First-principles data

- FrK$_2$F$_3$ (P$\bar{3}$m1, No. 164): r²SCAN with spin–orbit coupling spin-orbit-induced spin splitting in the valence band 0.00 meV, valence-band spin-splitting strength α$_v$ 0.00 eV Å, conduction-band spin splitting 0.00 meV, CB spin-splitting coefficient α 0.00 eV Å
- α-BiB$_3$O$_6$: r²SCAN with spin–orbit coupling spin-orbit-induced spin splitting in the valence band 55 meV, valence-band spin-splitting strength α$_v$ 0.37 eV Å, conduction-band spin splitting 190 meV, CB spin-splitting coefficient α 0.69 eV Å
- TaO(PO$_4$) (Pnma, No. 62): r²SCAN with spin–orbit coupling spin-orbit-induced spin splitting in the valence band 0.00 meV, valence-band spin-splitting strength α$_v$ 0.00 eV Å, conduction-band spin splitting 0.00 meV, CB spin-splitting coefficient α 0.00 eV Å
- C$_{18}$H$_{12}$Br$_2$S$_4$ (P2$_1$/c, No. 14): r²SCAN with spin–orbit coupling spin-orbit-induced spin splitting in the valence band 0.00 meV, valence-band spin-splitting strength α$_v$ 0.00 eV Å, conduction-band spin splitting 0.00 meV, CB spin-splitting coefficient α 0.00 eV Å